DFT results

compound; symmetry; theory; remark; result
HfZr2SiO8; P-4m2; GGA-PBEsol; -; "density 6.797 g/cm³; mean distance to the nearest neighbour 1.982 Å; lattice constant a 3.468 Å; lattice constant c 10.50 Å; mean distance from the Si site to its 4 nearest neighbours 1.908 Å"
Cs3IBr2; P-6m2; GGA-PBE; -; "density 3.538 g/cm³; mean distance to the nearest neighbour 3.750 Å; lattice constant a 5.169 Å; lattice constant c 13.90 Å; mean distance from the I site to its 6 nearest neighbours 3.876 Å"
LaMn2Li3; P6/mmm; GGA-PBEsol; not the ground state; "density 3.994 g/cm³; mean distance to the nearest neighbour 2.742 Å; lattice constant a 5.197 Å; lattice constant c 4.792 Å; mean distance from the Li site to its 8 nearest neighbours 2.713 Å"
Si2SSe3; C2; GGA-PBEsol; -; "density 3.667 g/cm³; mean distance to the nearest neighbour 2.232 Å; lattice constant a 8.107 Å; lattice constant b 8.960 Å; lattice constant c 8.109 Å; β of the conventional cell 91.06 °"